Simulation summary

Task: estimate the HSEsol result for the (110) surface of LiScPdGe (space group F-43m) (4.4 Å film).
Answer: calculated E_gap 0.00 eV